Simulation summary

[revPBE] Chevrel phase Mo6CaS8, +1.6% [0001] uniaxial strain (remark: doubtful): DOS within ~0.4 eV of E_F = 0.455 states/eV per atom
[r2SCAN+rVV10] W2CSi in R-3m, No. 166: average volume per atom = 12.6 Å3/atom
[RPBE] La4Y2O9 in C2/m, No. 12, under biaxial strain of -2.25% in the (100) plane (remark: doubtful): electron band mass = 1.41 mₑ
[DFT (PBE)] delta-titanium nitride: E_form = -1.74 eV per atom [expt.: formation enthalpy = -338 kJ/mol (rock-salt (B1), 293 K)]
[HSEsol] KRbCu2O3 in R-3m, No. 166: calculated E_g = 0.00 eV
[DFT (PBE)] SnGe in I-4m2, at 2 GPa: DOS within ~0.2 eV of E_F = 0.412 states/eV per atom, mean Fermi velocity ⟨v_F⟩ = 12.82 10⁵ m/s
[MACE-MPA-0 (machine-learned potential)] Pd2GeSi in P2_1/m, No. 11: compression modulus = 125 GPa
[DFT-LDA] GeAsSe, sheet, +3% biaxial strain in its plane: E_vac − E_CBM = 4.34 eV